DFT results

Calculations on Sr₂TeBr₂ (space group R3̄m, no. 166) with vdW-DF-cx yield a c13 of 18.29 GPa, a c33 of 29.38 GPa, a c44 of 15.08 GPa and a Poisson's ratio (Voigt–Reuss–Hill average) of 0.287.

With DFT-PBEsol, we obtain for AgCrRh₂ (space group P4/mmm, no. 123) a c13 of 161.1 GPa, a c33 of 285.7 GPa, a c44 of 96.06 GPa, a Poisson's ratio (Voigt–Reuss–Hill average) of 0.324, a polycrystalline P-wave velocity of 5.463 km s⁻¹ and a polycrystalline transverse sound velocity of 2.788 km s⁻¹.

Calculations on V2PdAu (space group P4/mmm) with HSEsol yield a c13 of 153.6 GPa, a c33 of 365.3 GPa, a c44 of 135.0 GPa, a Poisson's ratio (Voigt–Reuss–Hill average) of 0.296, a polycrystalline P-wave velocity of 5.574 km s⁻¹ and a polycrystalline transverse sound velocity of 3.001 km s⁻¹.

Calculations on CoCu₅Ni₂ (space group I4/mmm, no. 139) with DFT-PBEsol yield a c13 of 169.8 GPa, a c33 of 231.9 GPa, a c44 of 117.5 GPa, a highest spin moment of any atom of 1.404 μB, a Poisson's ratio (Voigt–Reuss–Hill average) of 0.339 and a polycrystalline P-wave velocity of 5.454 km s⁻¹.

Calculations on Mo₂RuCo (space group P4/mmm, no. 123) with DFT-PBEsol yield a c13 of 230.4 GPa, a c33 of 429.9 GPa, a c44 of 171.7 GPa, a Poisson's ratio (Voigt–Reuss–Hill average) of 0.313, a polycrystalline P-wave velocity of 6.515 km s⁻¹ and a polycrystalline transverse sound velocity of 3.402 km s⁻¹.

With DFT-HSE06, we obtain for Hf2FeCu (space group P4/mmm) a c13 of 111.5 GPa, a c33 of 232.5 GPa, a c44 of 85.03 GPa, a Poisson's ratio (Voigt–Reuss–Hill average) of 0.275, a polycrystalline P-wave velocity of 4.623 km s⁻¹ and a polycrystalline transverse sound velocity of 2.576 km s⁻¹.

Calculations on MnNi5 (space group P-62m) with DFT-PBEsol yield a c13 of 120.2 GPa, a c33 of 397.2 GPa, a c44 of 74.15 GPa, a highest spin moment of any atom of 2.906 μB, a Poisson's ratio (Voigt–Reuss–Hill average) of 0.305 and a polycrystalline P-wave velocity of 5.959 km s⁻¹.

With DFT-PBEsol, we obtain for ZnSiN₂ (space group R3m, no. 160) a c13 of 96.11 GPa, a c33 of 369.4 GPa, a c44 of 78.93 GPa, a Poisson's ratio (Voigt–Reuss–Hill average) of 0.284, a polycrystalline P-wave velocity of 8.023 km s⁻¹ and a polycrystalline transverse sound velocity of 4.408 km s⁻¹.

With DFT-r2SCAN, we obtain for ZrIr (space group P4/mmm, no. 123) a c13 of 177.5 GPa, a c33 of 315.6 GPa, a c44 of 54.18 GPa, a Poisson's ratio (Voigt–Reuss–Hill average) of 0.379, a polycrystalline P-wave velocity of 4.567 km s⁻¹ and a polycrystalline transverse sound velocity of 2.019 km s⁻¹.